DFT results

## 2H-Au
PET-OMAD-S (machine-learned potential) results
incompressibility: 161 GPa
experiment: Au (Fm-3m): bulk modulus = 171 GPa

## Cd3ZnTe4 (No. 215), -3.6% uniaxial deformation along [110], cell otherwise fixed
bond-order (force field) results
remark: without LO-TO splitting
highest Γ-point phonon frequency: 231 cm-1